First-principles data

With harmonic transition-state theory on RPBE//rev-vdW-DF2, we obtain for the reaction Rh(acac)(cod)* → Rh(CH3C(O)CHC(CH2)O)(cod)* + H* on Rh(111) precovered with 0.6 acac per nm² (1.57 nm² cell, acac: acetylacetonate, cod: 1,5-cyclooctadiene) (remark: may be too fast, as any rise to the separated fragments isn't counted; the reactant is unbound in this method, so this means little) a log10 of the forward rate constant in s⁻¹ (200 °C) of 8.3, a log10 of the forward rate constant in s⁻¹ (300 °C) of 9.1 and a log10 of the forward rate constant in s⁻¹ (400 °C) of 9.7. With r2SCAN ΔSCF on r2SCAN+rVV10 geometries, we obtain for a Br atom (bonded to Hf; one of 3 alike) of intact adsorbed HfBr4 on a-Al2O3 (7.2 OH/nm²) (adsorbed at an areal density of 0.90/nm²) (remark: its lab check passed, but had no case like this; one small patch, and a learned potential made the glass; the surface is metastable, as it has a lower form; a bond of the surface opens) a core-level Br 3d5/2 binding energy (from the vacuum level of the adsorbate-free surface, calibrated to one measured line) of 73.15 eV. Calculations on the reaction BH3(g) → BH2* + H* (dissociative adsorption) at the two atoms of one dimer (bare Si and bare Si) on otherwise Cl-terminated Si(001)-(2×1) (surface cell area 2.36 nm²) with r2SCAN+rVV10 (remark: the saddle covers only a later part of the step) yield a zero-point correction to the activation barrier (from the start of the path) of -0.04 eV and a zero-point correction to the transition-state energy (relative to the separated reactants) of 0.06 eV. With r2SCAN-D4//ωB97X-D3(BJ), we obtain for the loss of H⁻ from SbH2F on gas-phase electron attachment to leave neutral SbHF (remark: not checked against measurements) a thermochemical threshold energy at 0 K of 1.99 eV. Calculations on an O atom (bonded to 2 Ga and 1 Zn; 3.11 Å from the defect) at an O vacancy holding one H (charge -1; as H on metal; the missing O was bonded to 1 Ga and 2 Zn; nearest metals Zn at 1.3 Å, Zn at 1.6 Å, Ga at 1.7 Å, In at 3.1 Å and Zn at 3.5 Å) in amorphous InGaZnO4 of low density (5.24 g/cm³) with r2SCAN (remark: not checked against measurements; a learned potential made the glass; metals trap two of the electrons, and in HSE06 such forms are almost never as stable as charge +1; without the cell's charged background, about 0.2 eV higher per unit of positive charge; with the core hole its sign may differ) yield an initial-state O 1s binding-energy shift (relative to its element's mean in the defect-free film) of -0.28 eV and an initial-state O 1s binding-energy shift (relative to the same atom without the defect) of -0.07 eV. Calculations on an O vacancy holding one H (charge 0; as H on metal; the missing O was bonded to 3 Ga; nearest metals Ga at 1.8 Å, Ga at 2.2 Å, Ga at 2.2 Å, Ga at 3.0 Å and Ga at 3.2 Å) in amorphous Ga2O3 (a-Ga2O3) with LAK on r2SCAN geometries (remark: not checked against measurements; a learned potential made the glass; this form is never the stable one in HSE06) yield a standard deviation of the whole ESR pattern from In, Ga and H hyperfine splittings of 177.7 mT, a standard deviation of the whole ESR pattern from In, Ga and H hyperfine splittings (without the nucleus that adds most) of 51.5 mT and a participation ratio of the spin (as a share of a cell of about 180 atoms) of 0.023. With r2SCAN+rVV10 on rescaled rev-vdW-DF2 geometries, we obtain for the ScSi(010) slab with one Br atom substituted at the Si site 2.1 Å below its Sc-terminated surface (axes c < a < b) (remark: the same calculation in rev-vdW-DF2 missed its lab check on pure metals) a substitution energy (Br taken from gaseous HBr minus ½ H2, Si returned to solid Si) of 1.05 eV and a segregation energy (from the like site 5.4 Å deep, negative if this site is favored) of -0.43 eV. Calculations on interstitial Si (Si_i) in β-Si3N4 (P6_3/m) (charge state +3, Cs symmetry) with RPBE at r2SCAN's lattice (remark: further local modes may be missing) yield a bond length Si-N (the shortest at the defect) of 1.770 Å. Calculations on the reaction O-Mg(C5H5)* + H2O → O-Mg(OH)* + CpH (co-reactant's ligand exchange; following O-H* + MgCp2 → O-Mg(C5H5)* + CpH; the grafted Mg is bonded to one O and one OH of the surface) on α-cristobalite SiO2(101) with 4.9 Q3 silanols (single Si-OH) per nm² (surface cell area 1.63 nm²) with transition-state theory on ωB97M-V//r2SCAN+rVV10 with a CCSD(T) cluster correction (remark: r2SCAN+rVV10 missed its lab check on barriers; the products lie above the transition state) yield a log10 of the rate constant of crossing the barrier in s⁻¹ (from the adsorbed state, 400 °C) of 7.4. With rev-vdW-DF2, we obtain for Al(Me-amd) adsorbed on Ru(0001) (Me-amd: N,N'-dimethylacetamidinate) a C-C bond length within the adsorbate of 1.51 Å. With r2SCAN, we obtain for an Ga atom dissolved interstitially in amorphous Al2O3 (charge q = +1, EF − E_VBM = Eg/2, mean of the per-cell minimum-energy sites) (remark: not checked against measurements; a learned potential made the glass) a solution energy (against bulk Ga) of 0.77 eV and a solution energy (against a free Ga atom) of -2.07 eV. With scalar-relativistic r2SCAN, we obtain for a free pair of neutral chromium and molybdenum atoms (energies in the center-of-mass system, collision at zero impact parameter, lowest state found) (remark: not checked against measurements) a distance of closest approach (at 1 eV) of 1.570 Å, a distance of closest approach (at 3 eV) of 1.491 Å, a distance of closest approach (at 10 eV) of 1.359 Å, a distance of closest approach (at 30 eV) of 1.200 Å, a distance of closest approach (at 100 eV) of 0.990 Å and a distance of closest approach (at 300 eV) of 0.794 Å. With rev-vdW-DF2, we obtain for Mo(CH3C(CH2)(CH3)N)((CH3)3CN)(N(CH3)2)2 adsorbed on Si-terminated hexagonal MoSi2(10-11) (remark: this method missed its lab check; some starts fell apart, so it may be short-lived) a formation energy (against Mo(s), CH4(g), NH3(g) and H2(g)) of 8.01 eV. Calculations on an MFM capacitor at V = 0 (film: Pca21 ZrO2 (001), both electrodes: Re (0001)) (monodomain layer 8 cation planes thick, abrupt junctions, hcp Re strained to be commensurate with it, P taken as the difference from cubic fluorite) with PBEsol on r2SCAN+rVV10 geometries (remark: the same calculation in r2SCAN+rVV10 missed its lab check; the electrode is strained by up to 6.0%; includes any change in the interface's bonding) yield a change in the electron barrier on polarization switching (pointing away from the electrode minus toward it) of -0.53 eV. Calculations on gaseous Li(dmae) (name: (2-dimethylaminoethoxo)lithium) with binary-encounter-Bethe (BEB) theory on Hartree-Fock orbitals with an ωB97M-V threshold (remark: not checked against measurements) yield a peak total electron-impact ionization cross section of 16.2 Å² and an electron energy at the peak of the ionization cross section of 78 eV. Calculations on the gas-phase reaction GeMeCl3 → GeCl3 + Me with a collision-limit estimate on PBE0-D3(BJ) (remark: not checked against measurements) yield a log10 of an upper bound on the high-pressure rate constant in s⁻¹ (200 °C) of -16.7, a log10 of an upper bound on the high-pressure rate constant in s⁻¹ (300 °C) of -10.6 and a log10 of an upper bound on the high-pressure rate constant in s⁻¹ (400 °C) of -6.3. Calculations on vacancy-assisted diffusion of substitutional Zn on Co sites in fluorite-type CoSi2 (path: the lowest for long-range travel) with r2SCAN (remark: not checked against measurements) yield a migration barrier of 3.01 eV, a migration volume (positive if pressure raises the barrier) of 6.7 Å³, a slope of the migration barrier with tensile biaxial strain in the (001) plane (minimum over orientations) of -111 meV/%, a slope of the migration barrier with tensile biaxial strain in the (001) plane (maximum over orientations) of -11 meV/%, a slope of the migration barrier with tensile strain under uniaxial stress along [100] (minimum over orientations) of -54 meV/% and a slope of the migration barrier with tensile strain under uniaxial stress along [100] (maximum over orientations) of 8 meV/%. With one-shot HSE06 on r2SCAN+rVV10 orbitals and geometries, we obtain for an unsupported (110) nanosheet comprising 4 cationic layers of t-HfO2 (P42/nmc) (indices for (a, b, c) = (3.6, 3.6, 5.2) Å, 2 H2O(ads) per 26 Å² on each side) (remark: not checked against measurements; the bare film was held to its symmetry; sensitive to the arrangement of H) a change in ionisation energy from the bare film (from the bulk band edge, mean of both faces) of -2.52 eV. With LC-ωPBE-D3(BJ)/SMD//B3LYP-D4, we obtain for H3PO4 attack on Ge(GeH3)3–OH (molecular model of germanium) in water with cleavage of the Ge–O bond (3 extra explicit H2O, [etchant] = 1 M, associative pathway) (remark: this method missed its lab check; the change with temperature is unreliable; rough, as its top isn't a saddle) a log10 of the Eyring rate per bond in s⁻¹ (80 °C, 1 mol/L of etchant) of 4.2 and a log10 of the Eyring rate per bond in s⁻¹ (160 °C, 1 mol/L of etchant) of 4.0. With ωB97M-V/C-PCM//B3LYP-D4, we obtain for the aqueous cleavage of the B-O bond of [B(OH)3-OSiH3]⁻ (a cluster model of borosilicate glass) by HF2⁻ (3 further explicit waters, etchant at 1 mol/L, dissociative path) (remark: this method missed its lab check; continuum solvation is poor at so high a charge) a Gibbs energy of the reactant complex relative to the separated reactants (25 °C) of 14.8 kJ/mol, a Gibbs energy of the first transition state relative to the separated reactants (B-O breaks and H transfer, 25 °C) of 38.7 kJ/mol, a Gibbs energy of the intermediate relative to the separated reactants (with the bond broken and nothing in its place, 25 °C) of -2.6 kJ/mol, a Gibbs energy of the second transition state relative to the separated reactants (B-F forms, 25 °C) of 32.9 kJ/mol and a Gibbs energy of the product complex relative to the separated reactants (25 °C) of 5.8 kJ/mol. With binary-encounter-Bethe (BEB) theory on Hartree-Fock orbitals with an ωB97M-V threshold, we obtain for gaseous ZnHI (name: hydridoiodozinc) (remark: not checked against measurements) a total electron-impact ionization cross section at 70 eV of 8.60 Å², a total electron-impact ionization cross section at 100 eV of 8.01 Å², a total electron-impact ionization cross section at 200 eV of 6.17 Å², a total electron-impact ionization cross section at 500 eV of 3.72 Å² and a total electron-impact ionization cross section at 1000 eV of 2.33 Å². With rev-vdW-DF2, we obtain for MoCl5 adsorbed on Mo(110) already carrying 6.2 O adatoms per square nanometre (1.12 nm² surface supercell) (remark: the layer rearranges into a higher form than its reference, and a lower one may exist; it may split as it lands) a net Bader charge on the adsorbate of -1.48 e, a work function change on adsorption of 0.85 eV and a highest harmonic wavenumber of the adsorbate of 337 cm-1. Calculations on Co at the Rh position (Co_Rh) in cubic RhAl (Pm-3m) with RPBE (remark: not checked against measurements; it's magnetic in only some functionals) yield a formation energy relative to that of Co's most stable site (extreme Rh-rich limit, where a native defect costs no energy) of 0.62 eV, a formation energy relative to that of Co's most stable site (extreme Al-rich limit, where a native defect costs no energy) of 0.00 eV and a formation energy relative to that of Co's most stable site (chemical potentials midway between their two extremes) of 0.00 eV. Calculations on the gas-phase reaction AsMe2F → AsMe2 + F with CCSD(T)//PBE0-D3(BJ) yield a bond dissociation enthalpy at 298 K of 446.3 kJ/mol. With HSE06 on r2SCAN geometries, we obtain for a Zn atom (bonded to 4 O at 1.93 to 2.15 Å) in amorphous In-Ga-Zn-O (In:Ga:Zn = 3:1:2) (non-defective cell, melt-quench realization 3) (remark: such values missed their lab check; a learned potential made the glass) a quadrupole coupling C_Q of ⁶⁷Zn of -29.0 MHz. With r2SCAN, we obtain for an extra Ca atom in amorphous silicon oxycarbide with 9% C and no H (charge +2, mean over cells) (remark: not checked against measurements; the glass is a bond-switching model) a barrier to migrate 10 Å from its lowest site of 1.56 eV. With LDA, we obtain for Lu-doped wurtzite AlN with Lu on 4.17% of cation sites (fully relaxed Al46Lu2N48 supercell, one special quasi-random structure) (remark: the same calculation in HSE06 missed its lab check) a computed band gap (counting any defect levels) of 4.3 eV. Calculations on orthorhombic ReCoB (Pnma) (relaxed using the r2SCAN functional, b the shortest axis and c the longest) with LAK yield a product ρλ of resistivity and mean free path (constant mean free path, along a) of 25.5 ×10⁻¹⁶ Ω m², a product ρλ of resistivity and mean free path (constant mean free path, along b) of 8.58 ×10⁻¹⁶ Ω m², a product ρλ of resistivity and mean free path (constant mean free path, along c) of 16.2 ×10⁻¹⁶ Ω m² and a product ρλ of resistivity and mean free path (constant mean free path, from the conductivity's mean over directions) of 13.8 ×10⁻¹⁶ Ω m². Calculations on an O atom (bonded to 2 In and 1 Ga at 1.88 to 2.16 Å) in amorphous ternary oxide containing indium and gallium in a mole ratio of 2 to 1 (non-defective cell, melt-quench realization 1) with r2SCAN with semicore states (remark: such values missed their lab check; a learned potential made the glass) yield a quadrupole coupling C_Q of ¹⁷O of 5.29 MHz. With ωB97X-D3(BJ), we obtain for gaseous Si(OMe)3(OCH2CF3) (name: trimethoxy(2,2,2-trifluoroethoxy)silane) a zero-point energy of 4.871 eV. With HSE06 on r2SCAN geometries, we obtain for 3C-SiC (F-43m) containing 1.5×10²¹ cm⁻³ of substitutional Te_Si (3.12% of the Si sublattice) (periodic doping, neutral charge state, lattice vectors held at pristine r2SCAN values, -43m symmetry at the dopant, SOC off) (remark: this method missed its lab check; another form is close in energy, and other methods may prefer it) a computed change in the band gap (undoped host with as many electrons in jellium) of -0.103 eV, an optical effective mass (undoped host with as many electrons in jellium) of 0.393 m_e and a unscreened plasma energy (undoped host with as many electrons in jellium) of 3.25 eV. Calculations on Cl diffusing interstitially in cubic RuAl (Pm-3m) (highest saddle point along the three-dimensional migration path, Cl adjacent to 3 Al and 2 Ru) with r2SCAN yield a Bader charge of Cl of -1.07 e and a Bader volume of Cl of 14.7 Å³.